Calculated properties

## Na2Li2CaP2 (space group R-3m, #166)
DD-RSH-CAM results
computed band-gap energy: 2.2 eV

## WMn2P12 (space group C2/c, #15)
r2SCAN results
computed band-gap energy: 0.1 eV